Relaxed structures from a DFT study of Si on Hf's site near the interface of amorphous HfO2 on amorphous In3GaZn2O8

They can include metastable forms and reference structures, such as a clean host or a free molecule. Learned potentials proposed many of the starting structures, and made any amorphous part.

A periodic cell (Ga10Hf39In30O160SiZn20, charge +2), relaxed in r2SCAN:
260
Lattice="11 0 0 0 11 0 0 0 26.6804" pbc="T T T"
O 4.405 5.757 0.315
In 1.745 9.257 0.269
O 5.112 10.996 0.467
Ga 0.83 4.092 0.734
O 3.506 8.279 0.704
In 9.614 1.839 0.94
O 10.502 5.4 0.897
Zn 5.111 1.857 1.068
O 0.417 7.782 1.106
O 7.032 5.282 1.399
Zn 6.905 7.367 1.412
O 7.418 9.695 1.477
O 8.851 7.345 1.556
In 9.618 9.395 1.78
O 0.603 2.614 1.907
O 1.957 5.071 1.945
In 4.893 9.514 1.946
O 0.711 10.212 1.893
In 1.897 0.953 1.966
In 3.674 6.519 2.086
In 8.899 5.249 2.333
Zn 7.239 0.409 2.365
O 3.598 2.148 2.404
Zn 5.94 4.113 2.434
Ga 0.747 6.462 2.399
O 9.252 0.406 2.469
O 6.444 2.265 2.51
O 9.16 3.186 2.754
O 5.403 7.61 2.751
O 3.144 10.41 2.912
Zn 3.038 3.808 3.232
O 2.132 7.349 3.283
O 4.615 5.023 3.441
O 10.515 5.922 3.648
O 5.779 10.693 3.57
In 1.552 9.255 3.695
Zn 4.243 0.862 3.827
O 10.274 9.072 3.879
Zn 7.766 2.46 3.972
In 0.019 3.337 3.974
O 7.895 5.588 4.235
O 0.706 1.223 4.261
In 9.945 0.101 4.507
In 5.771 6.561 4.647
In 9.244 7.356 4.642
O 1.881 3.93 4.739
O 8.008 0.681 4.915
O 7.295 8.069 4.868
In 6.655 9.913 5.327
O 3.512 1.254 5.521
O 9.789 3.612 5.615
O 7.047 3.08 5.697
O 3.835 6.879 5.686
O 1.868 9.329 5.772
Ga 8.085 4.633 5.861
In 1.562 0.968 6.207
In 2.634 5.205 6.19
O 6.324 5.505 6.359
O 4.791 9.623 6.392
O 9.909 7.843 6.547
Ga 3.349 8.427 6.545
O 10.653 10.95 6.522
Ga 4.311 0.338 6.917
In 7.663 1.411 6.93
Zn 5.503 3.56 6.914
Zn 0.312 9.085 6.975
O 7.555 10.332 7.187
O 5.599 1.523 7.422
O 1.025 5.426 7.445
O 3.826 4.218 7.537
O 8.821 5.203 7.495
In 10.615 3.87 7.618
O 2.799 0.164 7.941
O 0.892 2.13 7.896
Ga 9.163 6.948 7.922
O 9.133 2.258 8.07
Zn 6.247 6.051 8.154
O 2.765 8.014 8.266
In 10.348 0.519 8.57
O 6.295 4.081 8.831
O 7.55 7.484 8.75
O 0.461 9.665 8.88
Zn 1.487 6.574 8.953
In 7.131 9.595 9.052
Zn 2.247 1.757 9.211
O 10.456 6.952 9.264
Zn 5.465 1.293 9.426
In 4.262 4.415 9.613
In 2.571 9.68 9.569
O 5.245 10.337 9.627
O 7.325 1.337 9.732
In 8.048 3.383 9.7
O 10.114 4.155 9.78
O 5.187 6.439 9.803
O 9.054 9.996 9.831
O 3.973 2.363 9.881
O 2.58 5.586 10.342
Ga 10.519 8.704 10.302
O 10.475 1.095 10.554
O 2.238 0.402 10.704
Ga 9.774 5.819 10.679
In 6.947 6.973 10.914
O 1.282 8.025 10.889
O 7.986 5.194 11.102
In 8.515 0.639 11.239
In 3.677 7.158 11.194
O 9.206 7.54 11.321
O 1.74 2.954 11.427
O 6.871 9.038 11.358
O 3.662 9.155 11.426
In 10.711 2.913 11.567
Ga 5.275 10.06 11.562
O 8.622 2.711 11.806
Zn 0.749 0.206 11.905
In 3.511 1.796 11.913
O 4.155 4.007 12.07
O 10.741 5.154 12.149
O 5.428 0.865 12.246
In 2.142 4.744 12.337
O 10.654 9.575 12.278
O 5.449 6.724 12.511
In 8.679 8.909 12.801
Zn 8.103 4.191 12.878
In 1.057 8.123 13.001
O 8.081 10.932 13.136
O 10.941 1.431 13.234
Ga 5.112 5.043 13.201
O 2.693 6.642 13.186
O 2.615 0.715 13.506
O 5.239 9.752 13.589
Si 10.754 5.326 13.822
O 6.549 4.18 13.886
Zn 5.826 7.933 14.046
O 1.022 4.377 14.118
O 7.723 7.716 14.11
Hf 6.212 0.466 14.23
O 10.793 6.899 14.16
Zn 3.418 10.083 14.318
O 9.366 4.673 14.434
Zn 9.549 0.648 14.551
O 2.116 8.644 14.787
Hf 1.214 1.328 14.898
O 4.338 5.242 14.885
O 5.217 2.046 15.111
Hf 3.103 6.821 15.365
O 0.187 10.627 15.366
O 7.846 0.505 15.523
Zn 8.243 6.778 15.63
O 10.463 2.191 15.661
O 4.781 7.924 15.698
Hf 5.836 4.008 15.831
O 5.39 10.702 15.982
O 2.431 2.478 16.05
O 2.726 10.969 16.093
O 7.585 3.013 16.39
Hf 9.506 3.729 16.357
O 6.748 5.681 16.427
O 1.977 5.614 16.475
Hf 4.173 1.304 16.746
Hf 1.284 9.626 16.746
O 9.579 5.932 16.921
O 7.556 8.121 17.032
Hf 5.703 9.069 17.166
O 4.484 3.592 17.296
Hf 7.786 1.137 17.399
O 2.462 7.974 17.4
O 10.744 8.293 17.395
O 0.183 4.178 17.571
Hf 2.151 3.587 17.7
O 9.417 10.844 17.733
O 8.838 5.098 17.908
Hf 0.799 6.521 17.888
O 5.864 1.415 18.124
O 9.272 2.334 18.209
Hf 8.988 8.924 18.335
Hf 6.907 6.275 18.353
O 5.259 7.515 18.46
O 4.392 10.028 18.476
O 7.126 10.184 18.462
O 1.248 10.723 18.459
O 3.311 1.989 18.577
O 2.198 5.17 18.995
O 0.916 2.259 19.067
Hf 10.511 0.687 19.224
O 6.084 4.787 19.203
Hf 5.174 3.043 19.394
Hf 3.542 8.278 19.426
Hf 10.258 3.766 19.465
O 8.322 7.294 19.468
O 10.715 5.894 19.569
O 1.447 7.739 19.746
Hf 2.469 0.796 20.042
O 10.001 9.546 19.985
Hf 5.886 10.807 20.038
O 6.803 2.383 20.381
O 8.654 4.55 20.488
O 4.471 1.144 20.65
O 9.823 2.037 20.683
O 2.668 9.793 20.714
Hf 1.539 5.83 20.802
O 3.62 6.732 20.759
O 5.059 9.152 20.87
O 0.612 0.264 20.992
O 4.316 3.777 21.111
Hf 9.278 6.363 21.122
O 0.453 4.047 21.154
Hf 0.663 9.15 21.213
O 7.316 10.69 21.375
O 2.278 1.999 21.705
Hf 7.543 3.464 21.861
O 0.08 7.022 21.917
Hf 0.282 2.158 22.136
O 8.039 7.642 22.071
O 6.456 5.205 22.307
Hf 4.444 5.543 22.251
Hf 4.143 2.204 22.632
O 2.299 5.666 22.638
Hf 3.904 9.167 22.588
Hf 8.204 9.556 22.659
O 1.965 8.599 22.804
O 10.226 9.447 22.787
O 8.886 5.341 22.97
O 4.189 0.078 23.067
O 6.223 2.381 23.136
O 8.938 2.627 23.196
O 4.864 7.416 23.263
O 4.079 4.078 23.626
O 0.605 0.693 23.729
O 0.455 3.273 23.842
Hf 7.28 6.598 23.767
Hf 1.364 6.93 23.888
O 8.628 10.95 24.224
O 7.296 8.663 24.257
O 3.218 1.867 24.536
Hf 9.729 4.243 24.52
Hf 7.534 1.726 24.607
Hf 10.502 10.273 24.709
O 3.775 9.225 24.821
O 6.138 0.225 24.867
O 10.948 5.925 24.906
O 5.777 5.805 24.954
O 2.821 6.358 25.097
Hf 4.137 0.151 25.231
O 0.592 8.533 25.241
Hf 1.184 1.914 25.28
O 8.033 3.532 25.405
O 8.446 6.234 25.415
Hf 3.868 4.336 25.603
Hf 4.532 7.411 25.577
Hf 7.272 9.944 26.083
O 10.859 0.578 26.21
O 10.585 3.138 26.193
O 9.281 9.168 26.211
O 5.292 3.152 26.345
O 2.176 3.526 26.279
Zn 6.758 4.679 26.276
Hf 10.024 7.124 26.358
O 2.408 0.322 26.495
O 7.942 0.996 26.579
O 6.076 8.299 26.558

A periodic cell (Ga10Hf39In30O160SiZn20), relaxed in r2SCAN:
260
Lattice="11 0 0 0 11 0 0 0 26.6804" pbc="T T T"
O 4.354 5.747 0.331
In 1.729 9.253 0.273
O 5.081 0.004 0.514
Ga 0.832 4.085 0.746
O 3.482 8.263 0.724
O 10.505 5.395 0.905
In 9.618 1.835 0.952
Zn 5.091 1.867 1.106
O 0.407 7.781 1.126
O 7.007 5.287 1.421
Zn 6.901 7.374 1.423
O 7.416 9.675 1.487
O 8.848 7.343 1.566
In 9.615 9.389 1.795
O 0.589 2.611 1.909
O 0.703 10.21 1.902
In 1.882 0.954 2.008
O 1.944 5.056 1.975
In 4.871 9.509 1.97
In 3.659 6.507 2.115
In 8.888 5.262 2.336
Zn 7.234 0.401 2.369
O 3.583 2.151 2.432
Ga 0.736 6.456 2.412
O 9.246 0.406 2.478
O 6.448 2.268 2.515
Zn 5.947 4.114 2.488
O 9.155 3.197 2.741
O 5.39 7.607 2.755
O 3.133 10.405 2.935
Zn 3.039 3.797 3.293
O 2.118 7.344 3.294
O 4.604 5.024 3.464
O 5.777 10.693 3.569
O 10.501 5.926 3.662
In 1.535 9.251 3.71
Zn 4.239 0.847 3.859
O 10.262 9.081 3.88
Zn 7.783 2.458 3.975
In 0.012 3.363 3.982
O 0.719 1.248 4.245
O 7.874 5.617 4.218
In 9.955 0.118 4.52
In 5.76 6.589 4.668
In 9.236 7.37 4.672
O 1.864 3.954 4.777
O 8.008 0.687 4.92
O 7.282 8.098 4.866
In 6.646 9.938 5.356
O 3.517 1.33 5.521
O 9.766 3.613 5.602
O 7.031 3.101 5.666
O 3.831 6.923 5.674
Ga 8.068 4.654 5.84
O 1.855 9.327 5.762
In 1.558 1.101 6.232
In 2.622 5.255 6.228
O 6.312 5.518 6.36
O 4.759 9.702 6.361
O 10.661 0.031 6.513
O 9.899 7.947 6.541
Ga 3.352 8.476 6.539
Ga 4.282 0.407 6.95
In 7.647 1.444 6.937
Zn 5.5 3.589 6.912
Zn 0.321 9.165 6.985
O 7.506 10.369 7.215
O 5.596 1.575 7.425
O 8.841 5.319 7.393
O 1.003 5.521 7.444
O 3.834 4.257 7.533
In 10.577 3.954 7.633
O 2.743 0.265 7.914
O 0.867 2.24 7.887
Ga 9.155 7.042 7.92
O 9.091 2.312 8.065
Zn 6.325 6.075 8.166
O 2.807 8.092 8.261
In 10.324 0.595 8.57
O 7.549 7.556 8.731
O 6.342 4.103 8.817
O 0.475 9.763 8.857
Zn 1.473 6.688 8.966
In 7.079 9.673 9.109
Zn 2.135 1.946 9.343
O 10.432 7.029 9.253
Zn 5.475 1.346 9.448
In 2.607 9.781 9.541
In 4.308 4.451 9.613
O 5.088 10.406 9.565
O 10.029 4.228 9.726
O 7.33 1.305 9.78
In 8.034 3.391 9.782
O 5.27 6.449 9.806
O 9.06 10.068 9.783
O 4.002 2.414 9.868
O 2.647 5.672 10.245
Ga 10.498 8.797 10.255
O 10.473 1.219 10.529
O 2.283 0.448 10.729
Ga 9.859 5.891 10.738
O 1.294 8.056 10.742
In 7.01 7.047 10.958
O 1.718 2.999 11.096
In 3.759 7.202 11.12
O 8.046 5.279 11.171
O 6.706 9.084 11.218
In 8.583 0.658 11.299
O 9.188 7.654 11.307
O 3.607 9.18 11.493
Ga 5.193 10.15 11.523
In 10.693 3.066 11.583
O 8.581 2.772 11.847
Zn 0.768 0.329 11.882
In 3.507 1.934 11.926
O 4.145 4.089 12.014
O 10.949 5.216 12.052
O 5.408 0.909 12.243
In 2.032 4.82 12.166
O 10.747 9.661 12.17
O 5.421 6.745 12.511
In 1.176 8.202 12.825
Zn 8.239 4.345 12.947
In 8.961 8.837 13.012
O 8.014 10.76 13.045
O 2.673 6.669 13.118
O 10.808 1.474 13.157
Ga 5.071 5.068 13.218
O 2.588 0.875 13.529
O 5.179 9.855 13.665
O 1.647 3.67 13.833
O 6.566 4.237 13.867
Zn 5.748 8.037 13.947
O 10.507 7.422 13.965
O 7.62 7.748 14.059
Hf 6.316 0.434 14.196
Zn 3.333 10.271 14.292
O 9.582 4.812 14.413
Hf 1.227 2.012 14.628
Zn 9.768 0.716 14.694
O 2.139 8.724 14.653
O 4.277 5.249 14.934
Si 10.576 6.077 14.853
O 5.188 1.967 15.102
Hf 3.042 6.917 15.252
O 8.037 0.488 15.403
O 0.378 10.824 15.421
O 1.103 5.983 15.518
O 10.433 2.424 15.633
Zn 8.002 6.814 15.609
O 4.767 7.953 15.653
Hf 5.78 3.914 15.78
O 5.806 10.765 16.163
O 2.448 2.292 16.265
O 9.806 6.183 16.336
O 3.107 10.653 16.273
O 7.513 2.889 16.351
Hf 9.321 3.873 16.388
O 6.804 5.524 16.439
Hf 1.334 9.706 16.657
Hf 4.282 1.195 16.828
O 2.354 7.634 17.139
O 7.555 8.021 17.082
Hf 5.714 8.956 17.176
Hf 7.765 0.971 17.309
O 4.6 3.455 17.359
O 0.142 4.204 17.524
O 10.776 8.333 17.456
Hf 0.638 6.464 17.689
O 9.42 10.724 17.692
Hf 2.026 3.317 17.895
O 9.255 2.136 18.204
O 8.628 4.683 18.172
O 5.907 1.31 18.282
Hf 7.056 6.026 18.393
Hf 8.991 8.846 18.365
O 5.273 7.409 18.452
O 4.443 9.922 18.542
O 7.169 10.066 18.53
O 1.272 10.701 18.477
O 3.346 1.894 18.689
O 2.171 5.195 18.701
O 0.862 2.197 19.098
Hf 10.477 0.599 19.21
Hf 5.206 3.001 19.443
Hf 10.039 3.719 19.403
O 5.98 4.81 19.388
O 10.686 5.925 19.497
O 8.329 7.212 19.506
Hf 3.672 8.17 19.499
O 1.542 7.746 19.738
O 9.991 9.507 20.016
Hf 5.894 10.736 20.036
Hf 2.481 0.683 20.096
O 6.816 2.401 20.475
Hf 1.539 5.791 20.647
O 4.497 1.055 20.73
O 9.804 1.984 20.68
O 8.695 4.53 20.702
O 3.643 6.548 20.688
O 2.707 9.747 20.789
O 5.062 9.038 20.923
O 0.609 0.217 21
O 0.465 4.029 21.031
O 4.286 3.696 21.158
Hf 9.3 6.364 21.152
Hf 0.693 9.098 21.198
O 7.291 10.654 21.412
O 2.276 1.949 21.714
O 0.118 7.002 21.867
Hf 7.487 3.464 21.956
Hf 0.287 2.169 22.08
O 8.027 7.62 22.095
Hf 4.41 5.487 22.261
O 6.426 5.192 22.394
O 2.253 5.635 22.547
Hf 3.892 9.154 22.642
Hf 4.134 2.155 22.657
Hf 8.208 9.531 22.673
O 1.958 8.573 22.84
O 10.229 9.4 22.799
O 4.191 0.051 23.127
O 8.888 5.39 23.069
O 6.187 2.358 23.228
O 8.905 2.621 23.244
O 4.803 7.379 23.285
O 4.032 4.048 23.646
O 0.591 0.686 23.72
O 0.433 3.264 23.813
Hf 7.274 6.588 23.81
Hf 1.355 6.869 23.837
O 8.625 10.929 24.239
O 7.285 8.651 24.273
Hf 9.724 4.219 24.54
O 3.203 1.84 24.564
Hf 7.529 1.704 24.657
Hf 10.511 10.253 24.697
O 6.135 0.195 24.916
O 10.939 5.912 24.911
O 3.754 9.213 24.868
O 5.763 5.794 24.998
O 2.811 6.312 25.057
O 0.586 8.507 25.247
Hf 4.129 0.138 25.28
Hf 1.168 1.899 25.269
O 8.033 3.516 25.457
O 8.418 6.252 25.486
Hf 3.86 4.314 25.618
Hf 4.498 7.385 25.603
Hf 7.281 9.912 26.096
O 10.849 0.568 26.203
O 10.591 3.127 26.195
O 9.287 9.159 26.219
O 2.163 3.515 26.282
Zn 6.754 4.67 26.306
O 5.286 3.135 26.36
Hf 10.034 7.119 26.36
O 2.389 0.316 26.519
O 7.943 0.972 26.611
O 6.054 8.292 26.564

A periodic cell (Ga10Hf39In30O160SiZn20, charge +1, net moment 1 μB), relaxed in r2SCAN:
260
Lattice="11 0 0 0 11 0 0 0 26.6804" pbc="T T T"
In 1.73 9.243 0.29
O 4.407 5.746 0.353
O 5.069 0.027 0.512
O 3.491 8.267 0.725
Ga 0.84 4.082 0.755
In 9.639 1.839 0.977
O 10.505 5.391 0.955
Zn 5.075 1.887 1.083
O 0.415 7.783 1.146
O 7.025 5.308 1.439
Zn 6.91 7.399 1.443
O 7.413 9.675 1.484
O 8.857 7.349 1.614
In 9.601 9.397 1.821
In 1.885 0.95 1.933
O 0.582 2.609 1.935
In 4.864 9.512 1.943
O 0.681 10.22 1.914
O 1.952 5.062 1.976
In 3.659 6.518 2.112
Zn 7.219 0.459 2.25
O 3.556 2.171 2.389
Zn 5.906 4.139 2.43
In 8.88 5.262 2.385
Ga 0.733 6.45 2.424
O 9.22 0.41 2.498
O 6.411 2.297 2.535
O 9.125 3.198 2.82
O 5.381 7.617 2.764
O 3.107 10.409 2.916
Zn 3.01 3.804 3.273
O 2.117 7.342 3.311
O 4.594 5.023 3.481
O 5.76 10.742 3.501
O 10.51 5.929 3.692
In 1.519 9.253 3.712
Zn 4.218 0.879 3.79
O 10.252 9.091 3.93
Zn 7.691 2.466 4.032
In 10.957 3.396 4.015
O 0.575 1.309 4.332
O 7.893 5.598 4.303
In 9.874 0.114 4.554
In 5.784 6.571 4.658
In 9.232 7.37 4.698
O 1.84 3.944 4.774
O 7.282 8.105 4.79
O 7.964 0.735 4.976
In 6.591 9.94 5.239
O 3.407 1.312 5.425
O 9.805 3.776 5.704
O 3.845 6.902 5.691
O 7.054 3.106 5.79
O 1.79 9.247 5.779
Ga 8.072 4.657 5.952
In 1.477 1.129 6.227
In 2.59 5.276 6.166
O 4.697 9.68 6.313
O 6.341 5.578 6.413
Ga 3.308 8.441 6.53
O 9.862 7.802 6.633
O 10.63 10.956 6.568
Ga 4.193 0.393 6.822
Zn 5.448 3.61 6.902
Zn 0.278 9.082 7.024
In 7.555 1.356 7.066
O 7.449 10.247 7.079
O 5.457 1.587 7.334
O 0.99 5.527 7.439
O 3.773 4.303 7.523
In 10.627 3.961 7.679
O 8.761 5.18 7.7
O 2.676 0.306 7.845
O 0.811 2.23 7.951
Ga 9.066 6.993 8.044
O 9.077 2.332 8.129
Zn 6.123 6.147 8.199
O 2.758 8.059 8.275
In 10.3 0.506 8.568
O 6.186 4.105 8.807
O 7.439 7.518 8.779
Zn 1.407 6.692 8.922
O 0.525 9.651 8.947
In 6.892 9.638 8.957
O 7.121 0.832 9.32
Zn 5.299 1.345 9.348
Zn 2.08 1.961 9.364
O 10.398 7.022 9.365
In 8.082 3.724 9.466
In 2.682 9.854 9.458
O 4.841 10.373 9.506
In 4.19 4.517 9.597
O 8.993 9.929 9.604
O 3.905 2.487 9.903
O 5.109 6.478 9.872
O 10.198 4.336 10.025
O 2.466 5.676 10.326
Ga 10.382 8.791 10.257
O 10.353 0.97 10.556
O 2.249 0.503 10.698
Ga 9.775 5.97 10.946
In 8.271 0.507 10.992
O 7.948 5.329 11.046
O 1.252 7.763 11.041
In 6.896 7.12 11.07
O 6.613 9.178 11.112
O 8.193 2.58 11.225
In 3.563 7.235 11.248
O 1.52 2.986 11.317
O 9.076 7.706 11.372
In 10.433 2.774 11.544
O 3.464 9.227 11.499
Ga 5.072 10.148 11.494
Zn 0.787 0.193 11.883
In 3.47 1.902 11.944
O 10.899 9.481 12.019
O 3.947 4.067 12.146
O 5.364 0.893 12.171
In 1.933 4.792 12.235
Zn 7.68 3.926 12.474
O 5.248 6.769 12.527
O 10.874 5.834 12.62
O 7.966 10.882 12.929
In 8.876 8.989 13.058
O 10.807 1.31 13.155
O 9.468 3.783 13.172
In 0.813 7.896 13.243
Ga 4.936 5.103 13.265
O 2.548 6.545 13.355
O 2.541 0.9 13.553
O 5.109 9.834 13.645
O 6.387 4.103 13.744
O 7.535 7.602 13.811
Si 10.528 4.745 13.88
O 0.959 3.954 14.015
Zn 5.735 8.011 14.025
Hf 6.273 0.393 14.2
Zn 3.255 10.211 14.301
O 10.157 8.188 14.472
Zn 9.664 0.729 14.632
Hf 1.112 1.852 14.746
O 2.075 8.632 14.848
O 5.191 1.929 15.048
O 4.408 5.279 15.028
O 9.845 5.362 15.216
Zn 8.664 7.054 15.299
O 8.031 0.252 15.384
O 0.467 0.028 15.485
Hf 3.126 6.852 15.474
O 10.318 2.461 15.577
Hf 5.874 3.881 15.748
O 4.838 7.937 15.724
O 2.475 2.368 16.134
O 5.784 10.739 16.149
O 7.496 2.691 16.308
O 7.206 5.292 16.323
O 3.074 10.692 16.258
Hf 9.184 3.826 16.548
O 1.973 5.563 16.451
Hf 1.343 9.711 16.683
Hf 4.3 1.205 16.807
O 7.729 7.902 16.935
Hf 5.847 8.93 17.186
Hf 7.806 0.866 17.298
O 4.663 3.423 17.282
O 2.575 7.891 17.438
O 10.821 8.104 17.394
O 0.126 4.215 17.595
O 9.535 10.674 17.662
Hf 2.048 3.48 17.757
Hf 0.992 6.51 17.978
O 9.239 2.13 18.197
O 8.774 4.77 18.25
O 5.95 1.276 18.269
Hf 7.149 6.039 18.251
Hf 9.091 8.776 18.331
O 5.397 7.392 18.44
O 4.555 9.902 18.517
O 7.262 10.008 18.477
O 1.317 10.677 18.478
O 3.347 1.94 18.616
O 0.892 2.214 19.018
O 2.292 5.064 19.021
Hf 10.535 0.612 19.192
O 6.071 4.771 19.21
Hf 5.229 3.01 19.4
Hf 3.71 8.169 19.44
Hf 10.166 3.711 19.469
O 8.382 7.187 19.467
O 10.774 5.866 19.624
O 1.569 7.654 19.786
O 10.085 9.432 19.975
Hf 5.947 10.756 20.014
Hf 2.523 0.716 20.056
O 6.825 2.389 20.455
O 4.518 1.056 20.688
O 9.86 1.948 20.678
O 2.743 9.728 20.724
O 8.765 4.496 20.753
Hf 1.578 5.722 20.833
O 3.703 6.637 20.787
O 5.134 9.088 20.915
O 0.658 0.203 20.982
O 0.504 3.965 21.142
O 4.375 3.72 21.16
Hf 9.329 6.355 21.167
Hf 0.741 9.091 21.212
O 7.397 10.671 21.345
O 2.312 1.942 21.704
Hf 7.5 3.44 21.936
O 0.142 6.984 21.963
Hf 0.315 2.107 22.112
O 8.053 7.638 22.082
Hf 4.48 5.5 22.294
O 6.487 5.199 22.377
Hf 4.164 2.156 22.647
Hf 3.947 9.14 22.6
O 2.326 5.632 22.677
Hf 8.243 9.546 22.656
O 2.005 8.573 22.835
O 10.258 9.431 22.792
O 4.231 0.042 23.103
O 8.932 5.433 23.109
O 6.217 2.339 23.227
O 8.927 2.62 23.242
O 4.883 7.395 23.309
O 0.632 0.663 23.737
O 4.085 4.031 23.662
O 0.46 3.236 23.838
Hf 7.302 6.608 23.809
Hf 1.368 6.907 23.902
O 7.329 8.665 24.272
O 8.643 10.94 24.255
Hf 9.756 4.21 24.533
O 3.22 1.824 24.554
Hf 7.545 1.716 24.669
Hf 10.523 10.258 24.714
O 6.157 0.198 24.926
O 3.779 9.204 24.853
O 5.78 5.788 24.986
O 10.959 5.907 24.962
O 2.827 6.331 25.124
Hf 4.147 0.124 25.258
Hf 1.196 1.901 25.28
O 0.603 8.515 25.258
O 8.067 3.523 25.463
O 8.404 6.279 25.525
Hf 3.886 4.325 25.629
Hf 4.528 7.391 25.595
Hf 7.307 9.904 26.084
O 10.858 0.582 26.213
O 10.612 3.137 26.216
O 9.308 9.159 26.242
O 2.196 3.499 26.31
Zn 6.803 4.708 26.303
O 5.325 3.157 26.363
Hf 10.028 7.107 26.394
O 2.395 0.295 26.509
O 7.944 0.983 26.65
O 6.07 8.301 26.565
